First-principles data

BEEF-vdW predicts that InPt8Ca3 (space group R3m) has a density of states within about 0.4 eV of the Fermi level of 0.467 states/eV per atom.
DFT-LDA predicts that Sn2Co3Sc2 (space group Cm) has a density of states within about 0.4 eV of the Fermi level of 0.871 states/eV per atom.
r²SCAN+SOC predicts that NbTi4Hf2N7 (space group I4mm) has a density of states within about 0.4 eV of the Fermi level of 0.401 states/eV per atom.
GGA-PBEsol predicts that neutral antisite Zr on the Sc sublattice in Zn5Zr4Sc (space group P4/mmm) (40-atom supercell) has a density of states within about 0.4 eV of the Fermi level of 0.641 states/eV per atom.
r²SCAN predicts that Al6TiSc (space group P4/mmm) has a density of states within about 0.4 eV of the Fermi level of 0.409 states/eV per atom.
r²SCAN gives a neutral Pt vacancy (next to 6 Cu and 6 Pt) in Pt7Cu2 (space group P-31m) (27-atom cell) a density of states within about 0.4 eV of the Fermi level of 1.023 states/eV per atom.
AM05 predicts that Pd3Pt3Ge2Si (space group P-6) has a density of states within about 0.4 eV of the Fermi level of 0.228 states/eV per atom.
DFT-LDA gives a neutral vacancy on the Cu sublattice in Sn2InCu (space group P4/mmm) (32-atom supercell) a density of states within about 0.4 eV of the Fermi level of 0.408 states/eV per atom.
HSEsol predicts that In substituting for Ga in Au2GaSn2 (space group Cmc21) (1 in 6) has a density of states within about 0.4 eV of the Fermi level of 0.231 states/eV per atom.
SOGGA predicts that a neutral vacancy on the Cu sublattice (site 2 of 3) in Cu12Ca (space group C2/m) (26-atom supercell) has a density of states within about 0.4 eV of the Fermi level of 0.315 states/eV per atom.
HSE predicts that C substituting for N (site 1 of 4) in Hf3Ti4N7 (space group R-3m) (4.76% C) has a density of states within about 0.4 eV of the Fermi level of 0.274 states/eV per atom.
r²SCAN+SOC gives a neutral Hf vacancy in Hf2ZnC (space group R-3m) (28-atom cell) a density of states within about 0.4 eV of the Fermi level of 0.410 states/eV per atom.
r²SCAN+D3(BJ)+SOC predicts that a Zn-for-W substitution in β-WP2 (sublattice concentration 1/12) has a density of states within about 0.4 eV of the Fermi level of 0.210 states/eV per atom.
r²SCAN+SOC predicts that AuPd3YB (space group P-31m) has a density of states within about 0.4 eV of the Fermi level of 0.369 states/eV per atom.
r²SCAN gives AlZn7 (space group Fm-3m) a density of states within about 0.4 eV of the Fermi level of 0.293 states/eV per atom.
r²SCAN gives a neutral vacancy on the La sublattice in AgNi4La2P3 (space group P-4m2) (30-atom supercell) a density of states within about 0.4 eV of the Fermi level of 0.556 states/eV per atom.